Simulation summary

PBEsol predicts that Ba2Cd2Se3SO16 (P1) (remark: doubtful) has a directionally averaged hole effective mass (harmonic mean) of 3.420 m_e.
PBEsol gives Li2Cd2In2Te5Se (P1) a directionally averaged hole effective mass (harmonic mean) of 0.284 m_e, a Voigt–Reuss–Hill shear modulus of 11.85 GPa, a VRH Young's modulus of 31.42 GPa, a highest zone-center phonon frequency of the computed cell of 389.1 cm⁻¹, a ΔH$_{mix}$ relative to LiCdInSe$_3$ (Cm) and LiCdInTe$_3$ (Cm) of -4.709 meV/atom and a Hill-averaged Poisson ratio of 0.325.
PBEsol gives tetragonal Pb1 S5 Sr4 (I4/mmm) a directionally averaged hole effective mass (harmonic mean) of 0.224 m_e, a Voigt–Reuss–Hill shear modulus of 33.07 GPa, a VRH Young's modulus of 82.54 GPa, an elastic modulus C$_{11}$ of 97.99 GPa and an elastic modulus C$_{12}$ of 47.61 GPa.
r2SCAN gives cubic F6 Lu1 Y1 (Fm$\bar{3}$m) (remark: doubtful) a directionally averaged hole effective mass (harmonic mean) of 5.232 m_e.
r2SCAN gives tetragonal Be4 Cd1 Te5 (I$\bar{4}$m2) a directionally averaged hole effective mass (harmonic mean) of 0.343 m_e.
r2SCAN predicts that Lu2Zr2O7 (C2/m) has a directionally averaged hole effective mass (harmonic mean) of 2.027 m_e.
LDA predicts that monoclinic Cd2 O4 Sn1 (C2/m) has a directionally averaged hole effective mass (harmonic mean) of 1.255 m_e.
BLYP predicts that orthorhombic Li3 Na1 S4 (C222) has a directionally averaged hole effective mass (harmonic mean) of 0.806 m_e.